DFT results

rev-vdW-DF2 gives ordered GeS0.125Se0.875 in Cm, #8 ((001)-plane biaxial strain: +1.6%) a longest S bond length in the first coordination shell of 2.497 Å and a strain component in the direction normal to (001) of -0.620 %.
DFT-PBEsol predicts that the magnesium zinc oxide MgZn2O3 in P3m1, #156 has a m_h* (harmonic average over directions) of 0.778 mₑ, a G_Hill of 42.13 GPa, a VRH-averaged elastic modulus E of 114.5 GPa, a c11 of 199.5 GPa and a c12 of 115.9 GPa.
r2SCAN+D3(BJ) predicts that ordered In0.5Ga0.5Te in P-6m2, #187 (remark: doubtful: it includes the strain energy of another functional's geometry) has an E_form of -0.42 eV per atom.
DFT-PBE predicts that skutterudite-type NiSb3 ((110)-plane biaxial strain: -0.5%) has a cell volume per atom of 24.6 Å^3/atom.
DFT-PBE gives ordered In0.5Ga0.5N in P3m1, #156 (under uniaxial strain of -1.5% in the [1-100] direction) (remark: without LO-TO splitting) a highest Γ-point phonon frequency of 624 cm⁻¹.
DFT-PBE gives fcc molybdenum (remark: doubtful: the cell is unstable against strain in DFT) a c11 of 108.1 GPa, a c12 of 306.6 GPa and a c44 of -8.84 GPa.
PBE+D3(BJ) gives ordered W0.25Mo0.75S2 in Imm2, #44 ((010)-plane biaxial strain: +3%) a lattice parameter a of 3.244 Å, a unit-cell parameter b of 23.93 Å, a c of 5.620 Å, a ρ of 5.542 g/cm^3, an average nearest-neighbor distance ⟨d_NN⟩ of 2.421 Å and a minimum first-shell coordination distance d_min of Mo of 2.421 Å.
DFT-PBE gives ordered Ge1.5Si1.5C in R3m, #160 a lattice parameter a of 3.544 Å, a c of 35.94 Å, a ρ of 4.157 g/cm^3 and an average nearest-neighbor distance ⟨d_NN⟩ of 2.122 Å.